Simulation summary

compound & space group & system & functional & remark & calculated bandgap [eV] \\
\hline
Ca$_{5}$VO$_{6}$ & C2/m & under uniaxial strain of -1% in the [010] direction & DFT (r2SCAN) & not the ground state & 1.3 \\
BeZnGe$_{2}$Sb$_{3}$P & P1 & - & GW (G0W0 from r2SCAN) & - & 0.7 \\
europium dicarbide (EuC$_{2}$) & I4/mmm & +3% biaxial strain parallel to (001) & HSE12 & doubtful & 1.1 \\
ZrNbRe2 & P4/mmm & +3.38% shear strain between [100] and [001] & DFT (LDA) & - & 0.0 \\